DFT-PBEsol predicts that neutral Vac_Ru (site 1 of 3) in Y2Ru3PtSi4 in #115 (30-atom cell) has an electronic DOS in a window of about ±0.4 eV centered on the Fermi energy of 0.470 states/eV per atom. vdW-DF-cx gives the (11-20) surface of TaMo3C2N2 in P-6m2 (7.2 Å film) (remark: doubtful: it includes the strain energy of another functional's geometry) an E_surf of 3.46 J/m^2. PET-MAD-S 1.6 (machine-learned potential) gives ScNbC2 in #194 a C44 of 107.1 GPa, a Voigt-Reuss-Hill Poisson ratio ν_VRH of 0.270, a polycrystalline longitudinal sound velocity of 7.987 km s⁻¹, an aggregate shear-wave velocity V_S of 4.484 km s⁻¹ and a θ_D from elastic constants of 651.6 K. DFT-HSE06 gives the (110) surface plane of SrMg2Bi2 in #12 (9.0 Å film) an ionization energy of 4.60 eV. DFT (LDA) predicts that neutral C_i in Fe3CoSi4 in #146 (32-atom cell, from the pure elements) (remark: doubtful: it includes the strain energy of another functional's geometry) has a formation energy E_f of 3.11 eV. DFT-HSE06 predicts that the (10-10) surface plane of La3IrNi2Zn3 in #189 (12.3 Å film) has a WF of 2.59 eV. DFT (LDA) gives the (100) surface plane of FeCo3Pd3 in #44 (6.6 Å film) (remark: doubtful: it includes the strain energy of another functional's geometry) an E_surf of 2.70 J/m^2. rev-vdW-DF2 predicts that a neutral Mo vacancy in Zr2WMoC4 in P2/m (32-atom cell, from the pure elements) (remark: doubtful: it includes the strain energy of another functional's geometry) has a formation energy E_f of 4.51 eV. DFT (LDA) gives the (11-20) surface plane of ZrNb3Al2C2 in #156 (7.8 Å film) a WF of 3.61 eV. DFT-PBEsol predicts that the (110) surface of Sr4Mg3Al in P4/mmm (11.4 Å film) has an E_surf of 0.58 J/m^2. DFT-HSE06 gives the (111) surface of Y3Al in Pm-3m (5.4 Å film) (remark: doubtful: it includes the strain energy of another functional's geometry) an E_surf of 1.01 J/m^2. MACE-MPA-0+D3(BJ) (machine-learned potential) predicts that a nanosheet of ordered WS1.5Te0.5 in #8 (1 layer) has a formation energy per atom of -0.58 eV per atom. r²SCAN+rVV10 predicts that a neutral Ni vacancy (site 3 of 3) in MoNi7 in P-6m2 (24-atom cell, Mo-rich) has a formation energy E_f of 1.80 eV. rVV10 predicts that a nanosheet of MnTeMoO6 in #18 (2 layers) (remark: not the ground state) has a net spin moment of 0.56 μ_B/atom. DFT-PBEsol gives Sn_In in Sr3InO in #221 (1 in 7) (remark: doubtful: the average over energy may be far from the value at the Fermi level itself, and can even change the other way) an electronic DOS in a window of about ±0.4 eV centered on the Fermi energy of 0.629 states/eV per atom. TASK predicts that Ge3PO4F3 in #1 has a calculated largest spacing between adjacent energy levels near the Fermi level of 5.742 eV and a calculated E_LUMO − E_HOMO of 5.742 eV.